Calculated properties

| compound | space group | functional | remark | ΔH_f [eV atom⁻¹] | measured |
|---|---|---|---|---|---|
| Heusler TmAu₂In | No. 225 | MACE-MPA-0 (machine-learned potential) | - | -0.70 | - |
| Mo₄S₅SeTe₂ | No. 156 | r2SCAN+rVV10 | doubtful: it includes the strain energy of another functional's geometry | -0.77 | - |
| moschelite (HgI) | No. 139 | LDA | doubtful: it includes the strain energy of another functional's geometry | -0.46 | formation enthalpy = -121.34 kJ/mol for Hg2I2 (298 K) |
| Zn₃S₂Se | No. 156 | PET-MAD-S 1.6+D3(BJ) (machine-learned potential) | - | -0.98 | - |
| La₂O₂Te | No. 139 | GGA-PBE | - | -3.04 | - |
| AlSbO₄ | No. 152 | MACE-MPA-0+D3(BJ) (machine-learned potential) | - | -2.06 | - |
| Mg₄SnSiO₈ | No. 12 | GGA-PBE | - | -2.46 | - |
| HfTiCN | No. 160 | GGA-PBEsol | - | -1.48 | - |